{"compound": "LaAc2V2N6", "space_group": "I4/mmm", "method": "r2SCAN", "magnetic moment per atom [μB/atom]": 0.00}
{"compound": "B5C6N5", "space_group": "Cm, monoclinic", "method": "r2SCAN+rVV10", "cell volume per atom [Å³/atom]": 8.8}